diffusion of cobalt in bulk copper by DFT-r2SCAN (remark: this method missed its lab check) => E_m(Co_Cu–V_Cu) 0.83 eV